| Crystal | Symmetry | System | Method | Result |
|---|---|---|---|---|
| PbNi2O3 | Cmmm | - | PBEsol | N(E) within ~0.2 eV of E$_F$ 0.642 states/eV per atom; spin polarization ratio near the Fermi energy -31.71 %; maximum spin magnetic moment on a single atom 0.238 Bohr magnetons |
| TiAl$_3$ | I4/mmm | on the lattice of ZrAl3 | LDA (VWN) | N(E) within ~0.2 eV of E$_F$ 0.382 states/eV per atom |
| CoCu$_2$Al$_2$ | Imm2 | - | PBE | N(E) within ~0.2 eV of E$_F$ 0.452 states/eV per atom |
| MgCuH$_3$F | Amm2 | - | r2SCAN | N(E) within ~0.2 eV of E$_F$ 0.075 states/eV per atom |
| Mn2OS | P-6m2 | at 10 GPa | WC | N(E) within ~0.2 eV of E$_F$ 0.610 states/eV per atom; Fermi velocity averaged over the Fermi surface 2.756 10⁵ m/s; spin polarization ratio near the Fermi energy -60.55 %; maximum spin magnetic moment on a single atom 2.169 Bohr magnetons |
| SnSi$_4$Ge$_5$ | R3m | -1% biaxial strain in the (0001) plane | GFN1-xTB (tight binding) | N(E) within ~0.2 eV of E$_F$ 0.079 states/eV per atom |
| NiAl$_4$ | R-3m | - | PBE | N(E) within ~0.2 eV of E$_F$ 0.387 states/eV per atom; ħω_p (directional average) 7.750 eV; ab-plane unscreened plasma frequency 7.591 eV; unscreened plasma frequency along c 8.060 eV; direction-averaged resistivity scaling figure of merit (ρ$_{0λ}$) 8.166 10⁻¹⁶ Ω m²; ab-plane ρ × λ 8.522 10⁻¹⁶ Ω m² |
| ZrW$_2$MoN$_4$ | P3m1 | - | rSCAN | N(E) within ~0.2 eV of E$_F$ 0.353 states/eV per atom |